Computed values

Within RPBE, Ru3 Ta1 Ti2 [No. 123] (remark: doubtful) is found to have an average DOS within approximately ±0.2 eV of the Fermi level of 0.522 states/eV per atom.
rock-salt lead monotelluride [No. 225] (-1.5% uniaxial strain along [111]) was studied in DFT-PBE, where its lowest zone-centre optic mode frequency (negative when imaginary) equals 23.91 cm-1.
Within DFT-PBEsol, Cd1 Mg1 Te2 [No. 156] is found to have a formation energy from the elements of -0.60 eV atom⁻¹.
Ga3 In3 Lu2 [No. 25] was studied in DFT-PBE (remark: doubtful), where its average DOS within approximately ±0.2 eV of the Fermi level equals 0.384 states/eV per atom.
C6 Si5 Sn1 [No. 8] (+1.2% biaxial strain in the (001) plane) was studied in DFT-PBEsol, where its longest Si bond length in the first coordination shell equals 1.976 angstrom and its out-of-plane strain ε⊥ for the (001) orientation equals -0.830 %.
Within DFT-PBE, Al3 O6 Y1 [No. 146] (+1.6% uniaxial strain along [0001]) is found to have a calculated direct band gap of 5.248 eV.
Cu2 Ni1 Pt1 [No. 65] was studied in DFT (r2SCAN), where its total magnetic moment per atom equals 0.21 μB per atom.
C1 Ge1 Sn1 [No. 156] was studied in PET-MAD-S 1.6 (machine-learned potential), where its formation energy from the elements equals 1.52 eV atom⁻¹.